{"formula": "Pd_2 cluster on the bare buckled-dimer Si(100) surface in its p(2×2) cell", "case": "minimum-energy surface-parallel geometry", "xc": "r²SCAN+rVV10", "remark": "an atom lies within the surface", "minimum Pd–Pd distance within the cluster [Å]": 3.06, "min. distance to a surface silicon atom [Å]": 2.38, "Bader net charge on the supported cluster (positive = electron-deficient) [e]": -0.80, "cluster net spin magnetic moment from Hirshfeld analysis [Bohr magnetons]": 0.0, "binding energy of the cluster to the surface, relative to the free cluster in the same frozen geometry (positive if bound) [eV]": 7.83}